Simulation summary

| crystal | case | functional | remark | total electron-impact ionization cross section at 8 eV [Å²] | total electron-impact ionization cross section at 10 eV [Å²] | total electron-impact ionization cross section at 12 eV [Å²] | total electron-impact ionization cross section at 15 eV [Å²] | total electron-impact ionization cross section at 20 eV [Å²] | total electron-impact ionization cross section at 30 eV [Å²] |
|---|---|---|---|---|---|---|---|---|---|
| gaseous SnH(NMe2)2 | name: bis(dimethylamido)hydridotin | binary-encounter-Bethe (BEB) theory on G0W0 levels//ωB97X-D3(BJ) | not checked against measurements | 0.142 | 0.971 | 2.10 | 4.42 | 9.48 | 16.5 |